Calculated properties

1. ZnSe (#216), (112) antiphase boundary, rigidly shifted along the boundary plane from the ideal structure, averaged over two inequivalent boundaries: r²SCAN expansion normal to the fault 0.331 Å
2. underdense amorphous InGaZnO4 of density 4.75 g/cm³, O atom (bonded to 2 In and 1 Ga; 3.45 Å from the defect) at an O vacancy (charge +2; the missing O was bonded to 3 In; nearest metals In at 2.2 Å, In at 2.3 Å, In at 2.6 Å, Ga at 3.3 Å and Zn at 3.7 Å): r²SCAN (remark: not checked against measurements; a learned potential made the glass; includes a lasting rearrangement of the glass; without the cell's charged background, about 0.2 eV higher per unit of positive charge; with the core hole its sign may differ) initial-state O 1s binding-energy shift (relative to its element's mean in the defect-free film) -0.28 eV, initial-state O 1s binding-energy shift (relative to the same atom without the defect) 0.27 eV
3. Cs–Pt pair (neutral atoms, isolated), projectile: Cs, target: Pt at rest, energy: lab frame, scattering: classical, potential: repulsive part, state: lowest found: scalar-relativistic r²SCAN (remark: not checked against measurements) nuclear stopping cross section (at 168 eV) 463 eV Å², nuclear stopping cross section (at 504 eV) 937 eV Å², nuclear stopping cross section (at 1681 eV) 1840 eV Å², nuclear stopping cross section (at 5044 eV) 3100 eV Å²
4. COH* dissociation to CO* + H* on the NiSi(111) surface exposing both Ni and Si: optB88-vdW//rev-vdW-DF2 (remark: not checked against measurements) reaction energy (each species adsorbed separately) -0.99 eV
5. low-density amorphous SiO2, reaction Si-O + HF → Si-F + H-O of one molecule with one Si-O bond, in the product state after cleavage of one typical Si–O bond (length 1.62 Å, Si–O–Si angle 129°, Si center bound to 4 O, departing O to 2 Si): r²SCAN+rVV10 (remark: the glass is a bond-switching model) distance from the attacked Si to the leaving O 3.00 Å, distance from the attacked Si to the molecule's F 1.59 Å, distance from the molecule's F to the transferred H 2.04 Å, distance from the leaving O to the transferred H 0.96 Å
6. a-InGaZnO (In:Ga:Zn = 2:2:1), Ga atom (bonded to 4 O; 2.92 Å from the defect) at interstitial H (charge -1; as a hydroxyl; nearest metals Ga at 2.3 Å, In at 2.7 Å, Ga at 2.9 Å, In at 2.9 Å and Ga at 2.9 Å): r²SCAN (remark: not checked against measurements; a learned potential made the glass; metals trap two of the electrons, and in HSE06 such forms are almost never as stable as charge +1; without the cell's charged background, about 0.2 eV higher per unit of positive charge; with the core hole its sign may differ) initial-state Ga 1s binding-energy shift (relative to its element's mean in the defect-free film) -0.03 eV, initial-state Ga 1s binding-energy shift (relative to the same atom without the defect) 0.11 eV
7. gaseous AlMe2(O2CH)⁺, doublet, cation of: (formato)dimethylaluminium: ωB97X-D3(BJ) O-Al-O angle 71 degrees
8. amorphous In-Ga-Zn oxide (In:Ga:Zn = 2:1:1), In atom (bonded to 6 O; 2.78 Å from the defect) at interstitial H (charge -1; as a hydroxyl; nearest metals In at 2.8 Å, In at 2.8 Å, In at 2.9 Å, In at 3.0 Å and In at 3.1 Å): r²SCAN (remark: such values missed their lab check, which had only other elements; a learned potential made the glass; it may ionize in a larger cell; metals trap two of the electrons, and in HSE06 such forms are almost never as stable as charge +1; includes a lasting rearrangement of the glass) quadrupole coupling C_Q of ¹¹⁵In -303 MHz, field-gradient asymmetry η 0.61